{"compound": "Ti₂Rh", "space_group": "No. 227", "method": "DFT-HSE06", "atomic volume [Å3/atom]": 15.0}
{"compound": "In₅BAs₂Sb₄", "space_group": "No. 156", "method": "PET-OMat-S (machine-learned potential)", "atomic volume [Å3/atom]": 31.7}
{"compound": "Ga₄PSb₃", "space_group": "No. 160", "method": "DFT-PBEsol", "atomic volume [Å3/atom]": 26.4}
{"compound": "zirconium disulphide", "space_group": "No. 29", "method": "MACE-MPA-0 (machine-learned potential)", "atomic volume [Å3/atom]": 20.2}
{"compound": "V₄ZnSnC₂", "space_group": "No. 187", "method": "PET-MAD-S 1.6 (machine-learned potential)", "atomic volume [Å3/atom]": 12.6}
{"compound": "ZnSiN2", "space_group": "R-3m", "system": "-0.5% uniaxial strain along [11-20]", "method": "DFT-PBEsol", "atomic volume [Å3/atom]": 8.5}
{"compound": "B₄N₂PAs", "space_group": "No. 156", "method": "DFT-HSE06", "atomic volume [Å3/atom]": 9.1}
{"compound": "Sc₂SSe₂", "space_group": "No. 71", "system": "+3% biaxial strain parallel to (001)", "method": "DFT-r2SCAN", "atomic volume [Å3/atom]": 24.3}